Simulation summary

## ordered Sr₀.₅Ca₀.₅Pt₂Sb₂ in P4mm, biaxial ε∥ = +3%, (001) plane
r2SCAN results
average volume per atom: 23.6 Å^3/atom

## Mg2Ir3Ga in R-3m
HSE06 results
lowest zone-center optical phonon frequency (negative if imaginary): -82.22 1/cm

## Sc₄Ru₃Pd in I4₁/amd
GAM results
ΔEf: -0.52 eV per atom

## RbCrS₂O₈ in P3̄, +2.4% shear, axes [0001] and [11̄00]
PBEsol results
largest on-site spin moment: 2.766 Bohr magnetons
strain energy per atom: 0.547 meV/atom
shear stress τ: 0.523 GPa

## SbSeBr in P3m1, P3m1 ordered phase, 38% dissimilar pairs
r2SCAN+D3(BJ) results
average volume per atom: 30.0 Å^3/atom

## LiHgSeH in R3̄m
HSE06 results
average volume per atom: 18.7 Å^3/atom

## Ge5Si10C in P3m1, +2% biaxial strain in the (0001) plane
HSE06 results
DOS within ~0.4 eV of EF: 0.029 states/eV per atom

## InGa₄N₂As₃ in R3m, [112̄0] axis strained uniaxially by +2.4%
N12 results
strain energy per atom: 1.160 meV/atom
stress along the uniaxial loading direction (positive for tension): 1.327 GPa

## Fe2TeS6 in P42/mnm
HSEsol results
calculated band gap Eg: 0.00 eV

## ordered Zr₀.₅Ti₀.₅O₂ in Pmmm, [010] axis strained uniaxially by +2.4%
SevenNet-l3i5 (machine-learned potential) results
strain energy per atom: 7.420 meV/atom
stress along the uniaxial loading direction (positive for tension): 8.031 GPa

## FePt₆In in P4/mmm
r2SCAN results
DOS within ~0.2 eV of EF: 0.646 states/eV per atom
spin polarization ratio near the Fermi energy: 5.92 %
largest on-site spin moment: 3.582 Bohr magnetons

## Cr₅Ni in Cmmm
MEAM (force field) results
average volume per atom: 11.7 Å^3/atom

## Zr₃As in I4̄
WC results
DOS within ~0.4 eV of EF: 0.869 states/eV per atom

## Ta₆W₅Mo in Immm
SOGGA11 results
DOS within ~0.4 eV of EF: 0.792 states/eV per atom

## SnPb₃O₆ in R3
r2SCAN+rVV10 results
elastic stiffness constant C33: 33.92 GPa
elastic stiffness constant C44: 26.03 GPa
Poisson's ratio νH in the Hill approximation: 0.288

## BaIrGeO₆ in P312
LDA+SOC results
magnetic moment per atom: 0.08 Bohr magnetons per atom